Calculated properties

Within r2SCAN+rVV10, a surface O atom (bonded to Ga, Zn and In; 2.6 Å below the adsorbate-free surface's top heavy atom) beside intact adsorbed RuCp2 on bare a-InGaZnO4 (coverage 0.86 per nm²) (remark: one small patch, and a learned potential made the glass; a bond of the surface opens) is found to have a bond length O-Ga of 1.88 Å, a bond length O-Zn of 2.03 Å and a bond length O-In of 2.04 Å.